Computed values

HSE06 predicts that Mg2PbSe2Te in Immm (uniaxial strain ε = +1.5% along [001]) has a calculated minimum direct energy gap of 1.731 eV, a hole conductivity effective mass (directional harmonic mean) of 0.145 m₀, a strain energy of 1.532 meV per atom and a uniaxial stress (tension positive) of 1.274 GPa.
PET-OMat-S (machine-learned potential) gives Ag4RuSc5 in P4/mmm a formation enthalpy of -0.37 eV atom⁻¹.